Calculated properties

the ordered Ta₀.₆Nb₀.₄W (110) surface in P2/m (9.5 Å thick) was studied in vdW-DF-C09, where its work function equals 3.60 eV.
Within vdW-DF-cx, the Ag₂In₃ (100) surface in P4/mbm (11.2 Å thick) is found to have a work function of 3.97 eV.
Within rev-vdW-DF2, a (110) film of CaY₂Ru (≈10-Å-thick layer with the outermost Ca substituted by Ba, indices in the ordered crystal's lattice basis) is found to have a work function of 2.86 eV.
Within LDA, a (0001) film of CrCo₃ (~8 Å thick, outermost Co replaced by Ni) (remark: doubtful) is found to have a work function of 5.39 eV.